Calculated properties

MgS<sub>3</sub>Zr (space group No. 148) / G₀W₀@r²SCAN (with r²SCAN's spin-orbit coupling added) / theoretical least direct gap by G0W0 with spin-orbit coupling 3.05 eV / theoretical excess of the least direct gap over the band gap by G0W0 with spin-orbit coupling 0.34 eV
RhSbSe (space group No. 198) / G₀W₀@r²SCAN (with r²SCAN's spin-orbit coupling added) / theoretical least direct gap by G0W0 with spin-orbit coupling 1.58 eV / theoretical excess of the least direct gap over the band gap by G0W0 with spin-orbit coupling 0.29 eV
Sr4GeTe2 (space group I-42d) / G₀W₀@r²SCAN (with r²SCAN's spin-orbit coupling added) / theoretical least direct gap by G0W0 with spin-orbit coupling 1.74 eV / theoretical excess of the least direct gap over the band gap by G0W0 with spin-orbit coupling 0.02 eV
lead fluoride (space group No. 136) / G₀W₀@r²SCAN (with r²SCAN's spin-orbit coupling added) / theoretical least direct gap by G0W0 with spin-orbit coupling 5.86 eV / theoretical excess of the least direct gap over the band gap by G0W0 with spin-orbit coupling 0.08 eV